Computed values

At the r2SCAN+rVV10 level, In2CoNiSb2 (R3m, rhombohedral) shows a volume of 19.4 Å³/atom.